r2SCAN+rVV10 with HSE06 band edges gives Fd-3m Si(100) on Fm-3m PbS(100) (remark: this method missed its lab check) a conduction band discontinuity ΔE_c (positive if higher in Si) of 0.58 eV.
r2SCAN meta-GGA predicts that CaIrZn3 (Cmcm) has a V_zz(Ir) of -37.0 ×10²¹ V/m² and an iridium electric field gradient (EFG) asymmetry parameter of 0.43.
r2SCAN meta-GGA predicts that rhombohedral Hf₂Co₃Zn (R3̄m) has a Curie temperature of 366 K and an energy width of the spin-wave spectrum of 670 meV.
HSE06 with a spin-orbit shift predicts that Bi2Te2S on MoSi2N4 has a computed band gap E_g of MoSi₂N₄ of 2.396 eV and a computed band gap E_g of Bi₂Te₂S of 0.576 eV.
r2SCAN+rVV10 gives monoclinic BiIrTe (P2₁/c) a V_zz(Ir) of -6.10 ×10²¹ V/m² and an iridium electric field gradient (EFG) asymmetry parameter of 0.75.
r2SCAN+rVV10 with HSE06 band edges predicts that the point defect Re_B in h-boron nitride (P6₃/mmc) has a transition level ε(2+/+) measured from the VBM of 1.20 eV, a transition level ε(2+/+) measured down from the CBM of 4.32 eV, a transition level ε(+/0) measured from the VBM of 2.27 eV, a transition level ε(+/0) measured down from the CBM of 3.24 eV, a transition level ε(0/−) measured from the VBM of 3.96 eV and a transition level ε(0/−) measured down from the CBM of 1.56 eV.
r2SCAN meta-GGA predicts that orthorhombic Sc₃NiIr (Pmmn) has an Ir NQCC (absolute value) of 181 MHz and a highest NQR transition frequency for Ir of 91.1 MHz.
r2SCAN with spin–orbit coupling predicts that rhombohedral Sc₄Co₂PtZn (R3̄m) has a magnetocrystalline anisotropy K of 0.21 MJ/m³ and a MCA energy of 0.089 meV per magnetic atom.
r2SCAN with HSE06 band edges predicts that the point defect Mn_Zn in tetragonal AgZnAsO₄ (I4̄) has a transition level ε(+/0) measured from the VBM of 0.99 eV.
r2SCAN+rVV10 predicts that RuAl(110) (Pm3̄m) on top of SiO₂(011̄1) (P3₂21) has an interfacial dipole of 0.04 eV.
r2SCAN meta-GGA gives orthorhombic Ca₂RhIrZn (Imm2) a V_zz(Rh) of 6.77 ×10²¹ V/m².
r2SCAN meta-GGA predicts that trigonal SrCaNi₂P₂ (P3̄m1) has a T_lum (film thickness 10 nm) of 45 %.
r2SCAN meta-GGA gives monoclinic NiAuZn₆ (C2/m) a V_zz(Au) of 7.78 ×10²¹ V/m² and a gold electric field gradient (EFG) asymmetry parameter of 0.86.
r2SCAN meta-GGA predicts that orthorhombic LiCeZr₂N₄ (Cmcm) has an avg. Bader charge (Li) of 0.83 e, an avg. Bader charge (Ce) of 1.92 e, an avg. Bader charge (Zr) of 2.27 e and an avg. Bader charge (N) of -1.82 e.
r2SCAN meta-GGA gives triclinic CdAl₂SeS₃ (P1) a one-dimensional rms displacement of Cd atoms at 0 K of 0.046 Å, a one-dimensional rms displacement of Al atoms at 0 K of 0.052 Å, a one-dimensional rms displacement of Se atoms at 0 K of 0.044 Å and a one-dimensional rms displacement of S atoms at 0 K of 0.054 Å.
HSE06 hybrid DFT gives monoclinic CeTa₂VO₈ (C2/m) a largest magnitude of the magnetisation integrated over one V-centred atomic sphere of 1.54 μ_B and a largest magnitude of the magnetisation integrated over one Ce-centred atomic sphere of 0.93 μ_B.
r2SCAN with spin–orbit coupling predicts that orthorhombic Co₇Ni₃ (Amm2) has a magnetocrystalline anisotropy K of 0.084 MJ/m³, a MCA energy of 0.0056 meV per magnetic atom, a magnetocrystalline anisotropy field μ₀H_A of 0.13 T, a magnetic hardness parameter κ of 0.20 and an upper limit of the energy product of 155 kJ/m³.
r2SCAN+rVV10 predicts that CsRbHgCl4 (P21/m) has a V_zz(Hg) of 11.3 ×10²¹ V/m², a mercury electric field gradient (EFG) asymmetry parameter of 0.78, a Hg NQCC (absolute value) of 105 MHz and a highest NQR transition frequency for Hg of 57.8 MHz.
r2SCAN with spin–orbit coupling gives orthorhombic CoPt (Cmcm) a Co orbital moment for magnetization along the c axis of 0.067 μ_B, a Pt orbital moment for magnetization along the c axis of 0.096 μ_B and a Pt orbital magnetic moment (spin quantization axis along b) of 0.081 μ_B.
r2SCAN meta-GGA gives gold-197 Mössbauer spectra of tetragonal Ca₂Pt₃AuSi₄ (P4̄m2) a quadrupole splitting ΔE_Q of Au of 0.47 mm/s, a V_zz(Au) of 4.39 ×10²¹ V/m² and a gold electric field gradient (EFG) asymmetry parameter of 0.00.
r2SCAN with spin–orbit coupling gives WMoSe4 (P-3m1) (remark: The undoped crystal's own electrons and holes change the coefficient by 10 μV/K or more up to 10¹⁸ per cm³ at 900 K, and the second set's often at heavier doping and lower temperature too. Those values hang on the gap, and on giving electrons and holes the same relaxation time. r2SCAN usually makes a gap too narrow. HSE06 gives these bands a gap of 1.31 eV) an undoped Seebeck coefficient at 900 K of -3 uV/K.
r2SCAN meta-GGA predicts that monoclinic La₆CoAu₂ (P2₁/c) has a V_zz(Au) of 11.6 ×10²¹ V/m² and a gold electric field gradient (EFG) asymmetry parameter of 0.84.
r2SCAN+rVV10 with HSE06 band edges predicts that monolayer GeH stacked on monolayer BiTeI (remark: unreliable, as it has next to no gap) has a conduction band discontinuity ΔE_c (positive if higher in GeH) of 2.155 eV.
r2SCAN+rVV10 predicts that orthorhombic Li₂HgSI₂ (Cmc2₁) has a V_zz(Hg) of -65.8 ×10²¹ V/m² and a mercury electric field gradient (EFG) asymmetry parameter of 0.01.
DD-RSH-CAM predicts that the point defect Vac_Bi in rhombohedral LaMg₃Bi₃ (R3̄) (remark: further charges may be stable) has a transition level ε(+/0) measured from the VBM of 0.73 eV and a transition level ε(+/0) measured down from the CBM of 0.20 eV.
r2SCAN meta-GGA gives hexagonal Ti₆IrSe₂ (P6̄2m) a V_zz(Ir) of 36.8 ×10²¹ V/m², an iridium electric field gradient (EFG) asymmetry parameter of 0.00, an Ir NQCC (absolute value) of 726 MHz and a highest NQR transition frequency for Ir of 363 MHz.
r2SCAN with HSE06 band edges predicts that the point defect Cl_O in rhombohedral Ca₄NiO₆ (R3̄c) (in equilibrium with the competing phases the host would decompose into) (remark: further charges may be stable) has a charge-state +1 formation energy (E_F at the VB maximum) of 0.63 eV and a charge-state -1 formation energy (E_F at the VB maximum) of 6.36 eV.
r2SCAN with spin–orbit coupling gives holes in C14 HfAl2 (P63/mmc) (remark: The undoped crystal's own electrons and holes change the coefficient by 10 μV/K or more up to 10²¹ per cm³ at 300 K, up to 10²¹ at 600 K and up to 10²¹ at 900 K, and the second set's often at heavier doping and lower temperature too. Those values, of which some even have their sign reversed, hang on the overlap, and on giving electrons and holes the same relaxation time. HSE06 gives these bands no gap) a S at carrier concentration 1e+19 cm⁻³ and T = 600 K of -5 uV/K.
r2SCAN+rVV10 with HSE06 band edges predicts that a SrCuAs(0001) (P6₃/mmc)/BiF₃(100) (Pnma) junction has a conduction band discontinuity ΔE_c (positive if higher in SrCuAs) of -0.72 eV.
r2SCAN meta-GGA gives monoclinic BaCaGa (C2/m) a total density of states (TDOS) at E_F of 0.54 per eV per atom and a γ_bare of 3.81 mJ/(mol K²).
r2SCAN with HSE06 band edges predicts that the point defect P_Si in trigonal magnesium orthosilicate (P3̄m1) (under the most favorable growth conditions for the defect) has a defect formation energy at mid-gap of -0.08 eV.
r2SCAN+rVV10 with HSE06 band edges predicts that the point defect Mn_Mg in tetragonal MgCd₂ZnTe₄ (I4̄) (under the most favorable growth conditions for the defect) has a charge-state +2 formation energy (E_F at the VB maximum) of 0.59 eV, a charge-state +1 formation energy (E_F at the VB maximum) of 0.13 eV and a charge-state 0 formation energy (E_F at the VB maximum) of 0.05 eV.